DFT results

MgZr3Ir2NiAl2 (Amm2); PBEsol+DMFT; largest persistent d-electron local moment in the paramagnet 0.011 μB; max. instantaneous d moment 0.930 μB; QP mass enhancement 1.019
W3Mo3Cr2N8 (P3m1); PBEsol+DMFT; largest persistent d-electron local moment in the paramagnet 0.950 μB; max. instantaneous d moment 2.099 μB
Co2AlSi (P4/mmm), (110) surface, 3.8 Å film; PBEsol+DMFT; largest persistent d-electron local moment in the paramagnet 0.468 μB; max. instantaneous d moment 1.405 μB; QP mass enhancement 1.865
SmCoSb2 (P4/nmm), (100) slab, 8.6 Å slab; PBEsol+DMFT; largest persistent d-electron local moment in the paramagnet 0.446 μB; max. instantaneous d moment 1.453 μB; QP mass enhancement 1.457
HfNi2As2 (P-3m1), neutral Hf antisite on the Ni site (Hf_Ni), 30 atoms per supercell; PBEsol+DMFT; largest persistent d-electron local moment in the paramagnet 0.055 μB; max. instantaneous d moment 0.990 μB
vanadium(II) oxide, (11-20)-oriented film, ≈9 Å thick, O → S substitution at the outermost O sites; PBEsol+DMFT; largest persistent d-electron local moment in the paramagnet 0.478 μB; max. instantaneous d moment 1.831 μB; QP mass enhancement 1.663
RbAg2FeV2O8 (P-3), neutral Rb-on-Ag antisite, 42-atom cell; PBEsol+DMFT (remark: not the ground state); largest persistent d-electron local moment in the paramagnet 4.640 μB; max. instantaneous d moment 4.678 μB
Ti4CrAlN2 (P-6m2), neutral Al vacancy (V_Al), 32 atoms per supercell; PBEsol+DMFT; largest persistent d-electron local moment in the paramagnet 3.194 μB; max. instantaneous d moment 3.566 μB
L12 PtNi3 (Pm-3m); PBEsol+DMFT; largest persistent d-electron local moment in the paramagnet 0.305 μB; max. instantaneous d moment 1.053 μB
Cs2PdH4 (P42/mnm); PBEsol+DMFT; largest persistent d-electron local moment in the paramagnet 0.015 μB; max. instantaneous d moment 0.635 μB
ruthenia (Pa-3); PBEsol+DMFT; largest persistent d-electron local moment in the paramagnet 0.533 μB; max. instantaneous d moment 1.678 μB
Cd2MnHgTe4 (Pmm2), Bi replacing Mn (Bi_Mn), 1 out of 4; PBEsol+DMFT; largest persistent d-electron local moment in the paramagnet 4.821 μB; max. instantaneous d moment 4.840 μB
Heusler FeCo2Ge, Pt replacing Ge (Pt_Ge), doped with 12.5% platinum; PBEsol+DMFT; largest persistent d-electron local moment in the paramagnet 2.571 μB; max. instantaneous d moment 2.767 μB
Ti6Nb3FeCo2 (Cmmm); PBEsol+DMFT; largest persistent d-electron local moment in the paramagnet 0.290 μB; max. instantaneous d moment 1.756 μB; QP mass enhancement 1.306
Cu2Sb2S5 (C2/m), 2D form, number of layers: 1; PBEsol+DMFT; largest persistent d-electron local moment in the paramagnet 0.030 μB; max. instantaneous d moment 0.457 μB; QP mass enhancement 1.014
FePt2Ni6 (C2/m); PBEsol+DMFT; largest persistent d-electron local moment in the paramagnet 2.637 μB; max. instantaneous d moment 2.832 μB
TaNb3B4 (Pm-3m); PBEsol+DMFT; largest persistent d-electron local moment in the paramagnet 0.000 μB; max. instantaneous d moment 1.637 μB; QP mass enhancement 1.036
B20 cobalt monosilicide (P213); PBEsol+DMFT; largest persistent d-electron local moment in the paramagnet 0.054 μB; max. instantaneous d moment 1.272 μB
YCoSb2 (P4/nmm), (101) slab, 7.8 Å slab; PBEsol+DMFT; largest persistent d-electron local moment in the paramagnet 0.506 μB; max. instantaneous d moment 1.463 μB; QP mass enhancement 1.624
TiCrCo2 (P4/mmm); PBEsol+DMFT; largest persistent d-electron local moment in the paramagnet 3.028 μB; max. instantaneous d moment 3.398 μB
TiHg2Cd (P4/mmm), neutral Cd vacancy, 32-atom cell; PBEsol+DMFT; largest persistent d-electron local moment in the paramagnet 1.122 μB; max. instantaneous d moment 2.070 μB
cubic antiperovskite Fe3ZnC, Au replacing Zn (Au_Zn), 1 out of 8; PBEsol+DMFT; largest persistent d-electron local moment in the paramagnet 1.352 μB; max. instantaneous d moment 2.119 μB
NiGeO3 (R-3), (11-20) slab, 4.9 Å slab; PBEsol+DMFT; largest persistent d-electron local moment in the paramagnet 1.899 μB; max. instantaneous d moment 1.929 μB
Ti2Cr2C3 (R-3m); PBEsol+DMFT; largest persistent d-electron local moment in the paramagnet 0.287 μB; max. instantaneous d moment 1.912 μB; QP mass enhancement 1.244
HfTi5Nb2N8 (I4/mmm), Fe replacing Ti (Fe_Ti) (site 1 of 2), doped with 20% iron; PBEsol+DMFT; largest persistent d-electron local moment in the paramagnet 2.436 μB; max. instantaneous d moment 2.659 μB
TiPt8 (I4/mmm); PBEsol+DMFT; largest persistent d-electron local moment in the paramagnet 0.000 μB; max. instantaneous d moment 1.543 μB; QP mass enhancement 1.004
V7Fe6 (R-3m), (10-11) slab, 4.0 Å slab; PBEsol+DMFT; largest persistent d-electron local moment in the paramagnet 1.645 μB; max. instantaneous d moment 2.303 μB; QP mass enhancement 2.724
TiFe2Ga (Fm-3m), (110) slab, 4.1 Å slab; PBEsol+DMFT; largest persistent d-electron local moment in the paramagnet 1.054 μB; max. instantaneous d moment 2.022 μB; QP mass enhancement 2.366
A-site-ordered spinel CuInCr4S8, Sn replacing Cr (Sn_Cr), 1 out of 8; PBEsol+DMFT; largest persistent d-electron local moment in the paramagnet 3.083 μB; max. instantaneous d moment 3.315 μB
tricobalt nitride (P6322), Ge replacing Co (Ge_Co), 1 out of 18; PBEsol+DMFT; largest persistent d-electron local moment in the paramagnet 0.703 μB; max. instantaneous d moment 1.603 μB
HfMo2Ti2S5Se5 (Cm); PBEsol+DMFT; largest persistent d-electron local moment in the paramagnet 0.723 μB; max. instantaneous d moment 1.936 μB; QP mass enhancement 1.421
MgFe2 (P63/mmc); PBEsol+DMFT; largest persistent d-electron local moment in the paramagnet 1.742 μB; max. instantaneous d moment 2.319 μB